Simulation summary

## Ru(0001)-(2×2) with 0.25 ML of O in hcp sites, surface Ru atom (bonded to H, O and 9 Ru; 1.1 Å below the adsorbate-free surface's top heavy atom; one of 2 alike) beside reacted HBr (split into Br (on Ru) and H (on Ru)), adsorbate coverage of 0.99 per nm²
RPBE ΔSCF on r2SCAN+rVV10 geometries results
remark: other products may be lower
core-level Ru 3d5/2 binding energy (from the Fermi level, calibrated to one measured line): 280.07 eV
core-level Ru 3d5/2 binding-energy shift (relative to the substrate's own line): 0.07 eV

## clean NiAl(110), reaction [C6H6N]* + HfCl4 → Cl* + [C6H6N]HfCl3 at a full inhibitor layer of aniline (bound by aniline → C6H6N* + ½ H2; 4.3 per nm²), A = 0.92 nm² per cell
r2SCAN+rVV10 results
remark: not checked against measurements; a lower path may exist; from a constrained structure, not a true saddle
transition-state energy (relative to the separated reactants): 1.49 eV
activation barrier (from the adsorbed state): 1.92 eV

## gas-phase reaction MoH2Cp2 + SiH3NHSiH3 → MoH(N(SiH3)2)Cp2 + H2, second reactant: a molecular model of an imide bridge; surface modeled: silicon nitride
transition-state theory with Eckart tunneling on ωB97M-V//ωB97X-D3(BJ) results
remark: not checked against measurements
log10 of the rate constant in cm³ molecule⁻¹ s⁻¹ (100 °C, high-pressure limit): -47.1
log10 of the rate constant in cm³ molecule⁻¹ s⁻¹ (200 °C, high-pressure limit): -40.3
log10 of the rate constant in cm³ molecule⁻¹ s⁻¹ (300 °C, high-pressure limit): -35.8
log10 of the rate constant in cm³ molecule⁻¹ s⁻¹ (400 °C, high-pressure limit): -32.6

## clean W(110), methoxo(methyl)bis(methylcyclopentadienyl)hafnium adsorbed on a full inhibitor layer of butylphosphonic acid (bound by BuPO3H2 → PC4H10O3* + ½ H2; 5.4 per nm²), less one molecule per cell,, A = 1.48 nm² per cell
transition-state theory on optB88-vdW//r2SCAN+rVV10 results
remark: not checked against measurements; the reference layer relaxed to a lower form; with estimated vibrations
log10 of the rate constant of molecular desorption in s⁻¹ (150 °C): 9.8
log10 of the rate constant of molecular desorption in s⁻¹ (250 °C): 11.5
log10 of the rate constant of molecular desorption in s⁻¹ (350 °C): 12.6

## splitting of GeH₂(SiH₃)-OH (SiGe model cluster) at the Ge–O bond by H₂O₂ (its O–O bond remaining unbroken) under aqueous conditions, associative attack at 1 molar etchant, with 3 more water molecules included explicitly
PBE0-D3(BJ)/SMD//B3LYP-D4 results
remark: this method missed its lab check
Gibbs energy of the reactant complex relative to the separated reactants (25 °C): 16.0 kJ/mol
Gibbs energy of the first transition state relative to the separated reactants (Ge-O forms and 2 H transfers, 25 °C): 82.8 kJ/mol
Gibbs energy of the intermediate relative to the separated reactants (adduct, 25 °C): 82.8 kJ/mol
Gibbs energy of the second transition state relative to the separated reactants (Ge-O breaks and 2 H transfers, 25 °C): 85.0 kJ/mol
Gibbs energy of the product complex relative to the separated reactants (25 °C): 17.3 kJ/mol

## amorphous In-Ga-Zn oxide (In:Ga:Zn = 2:2:1), Ga atom (bonded to 4 O at 1.82 to 1.87 Å), defect-free, quenched sample 2
LAK on r2SCAN geometries results
remark: such values missed their lab check; a learned potential made the glass
quadrupole coupling C_Q of ⁷¹Ga: -15.0 MHz

## quartz (SiO₂) [P3₂21], Fe at the Si position (Fe_Si), net spin moment: 3 μB for charge +1, 4 μB for charge 0
HSE06 results
remark: such values missed their lab check
effective phonon energy (charge +1, along the +1/0 configuration coordinate): 34 meV
relaxation energy (charge 0, from the geometry of charge +1): 1.19 eV
Huang Rhys factor (charge 0, from the geometry of charge +1): 25
effective phonon energy (charge 0, along the +1/0 configuration coordinate): 38 meV
emission width at 0 K (electron capture at charge +1): 0.65 eV

## Si [Fd3̄m], Sb_Si at the extrinsic Frank partial, Burgers vector 1/3⟨111⟩, line along ⟨110⟩, fault plane (111), core structure: 5/7 ring, with every atom fourfold, one defect per 15.4 Å of line
r2SCAN results
distance from Sb to its nearest atom (in the bulk, charge +1): 2.56 Å
Löwdin charge of Sb (in the bulk, charge +1): 0.34 e

## a free-standing (001) film of 12 cation layers cut from monoclinic (P21/c) Hf0.5Zr0.5O2, Hf and Zr in alternate planes, bare
r2SCAN+rVV10 results
remark: not checked against measurements
effective coordination number in cation layer 1 (counted from the face with the higher vacuum level): 4.9
effective coordination number in cation layer 2 (counted from the face with the higher vacuum level): 6.4
effective coordination number in cation layer 3 (counted from the face with the higher vacuum level): 6.6
effective coordination number in cation layer 4 (counted from the face with the higher vacuum level): 6.7
effective coordination number in cation layer 5 (counted from the face with the higher vacuum level): 6.7
effective coordination number in cation layer 6 (counted from the face with the higher vacuum level): 6.7

## gas-phase ion-pair formation e⁻ + SiEt(NMe2)2 → Si(NMe2)2⁺ + C2H5⁻ + e⁻
PBE0-D3(BJ)//ωB97X-D3(BJ) results
remark: not checked against measurements
thermochemical threshold energy at 0 K: 9.39 eV

## a-InGaZnO (In:Ga:Zn = 1:2:1) with one O atom replaced by F, O site with initial bond lengths O–Ga 1.95 and 1.98 Å, O–Zn 2.03 Å, O–In 2.16 Å, Fermi level at the CBM, chemical potentials from ½F₂ and ½O₂
HSE06 (relaxed in HSE06) results
remark: a learned potential made the glass; not checked against measurements; one site in one model; includes a lasting rearrangement of the glass
formation energy (charge +1): -0.77 eV

## amorphous In-Ga-Zn oxide (In:Ga:Zn = 2:1:1), In atom (bonded to 5 O at 2.04 to 2.22 Å), defect-free, quenched sample 2
LAK on r2SCAN geometries results
remark: such values missed their lab check, which had only other elements; a learned potential made the glass
quadrupole coupling C_Q of ¹¹⁵In: 255 MHz